DFT results

aqueous complexation reaction [Mn(H2O)6]³⁺ + C5H7O2⁻ = [Mn(C5H7O2)(H2O)4]²⁺ + 2 H2O, ligand, in any protonation state: acetylacetonate by PBE0-D3(BJ)/SMD//B3LYP-D4 with no outer waters (remark: the same calculation in ωB97M-V/SMD missed its lab check; the method's mean absolute error on like measurements is 10.0 log units) => log stability constant (log₁₀ K) at 25 °C 34.1
capacitor at V = 0 (film: wurtzite AlN (0001), both electrodes: TiN (111) with Ti termination), 8 cation planes thick, rock-salt TiN strained to fit the film, abrupt single-domain model, with 1 N added for each outermost cation at its top interface, polarized away from the top interface by r2SCAN+rVV10 (remark: not checked against measurements; an electrode reconstructed; includes any change in the interface's reconstruction) => formation energy with respect to the stoichiometric interface and N2 at 0 K, without corrections -0.88 eV per N added
amorphous In-Zn-O with In:Zn = 2:1, In atom (with a share of the trapped electrons; neighbours O at 2.14, 2.15, 2.15 and 2.21 Å; nearest metal In at 2.73 Å; 2.3 Å from the defect) at an O vacancy holding one H (charge -1; as H on metal; the missing O was bonded to 3 In; nearest metals In at 1.7 Å, In at 2.3 Å, In at 2.5 Å, In at 3.0 Å and In at 3.0 Å) by r2SCAN ΔSCF (remark: not checked against measurements; a learned potential made the glass; the structure isn't a minimum in HSE06; it may ionize in a larger cell; metals trap two of the electrons, and in HSE06 such forms are almost never as stable as charge +1; without the cell's charged background, about 0.2 eV higher per unit of positive charge) => XPS chemical shift ΔEb of the In 3d level relative to its mean in the defect-free film -0.26 eV
GaAs, As-Zn pair (As_{Ga}–Zn_{Ga}), charge +1 by r²SCAN (remark: such values missed their lab check; one k-point can split like atoms by about 0.3 eV) => defect-induced change in the 3d binding energy of one arsenic atom 1.4 Å from the center of the defect (initial-state model, relative to the perfect crystal) 0.75 eV, defect-induced change in the 3d binding energy of one arsenic atom 2.0 Å from the center of the defect (initial-state model, relative to the perfect crystal) 2.39 eV, arsenic 3d initial-state chemical shift in binding energy, referenced to the perfect lattice and averaged over the 2 atoms in the lower-valued of 2 distinct sets lying 3.2 Å from the centre of the defect -0.13 eV, initial-state As 3d core-level binding energy shift relative to the pristine crystal, averaged over 2 atoms at 3.2 Å from the defect center (higher value of 2 inequivalent site types at that distance) 1.00 eV, defect-induced change in the 3d binding energy of one arsenic atom 4.2 Å from the center of the defect (initial-state model, relative to the perfect crystal) -0.13 eV, defect-induced change in the 3d binding energy of one arsenic atom 4.3 Å from the center of the defect (initial-state model, relative to the perfect crystal) 1.01 eV